compound	space group	method	remark	result
indium gallium nitride InGa4N5	#44	HLE16	doubtful	hole mass (harmonic mean over directions) 0.566 m_e
scandium indium yttrium nitride Sc3In2YN6	#164	TASK	-	hole mass (harmonic mean over directions) 0.441 m_e
YIn2GaN4	P-42m	TM	-	hole mass (harmonic mean over directions) 1.199 m_e
indium gallium phosphide InGa5P6	#156	GGA-PBEsol	-	hole mass (harmonic mean over directions) 0.304 m_e; shear modulus (Hill average) 47.20 GPa; Young's modulus (Hill average) 118.4 GPa; elastic constant C11 147.8 GPa; elastic constant C12 51.34 GPa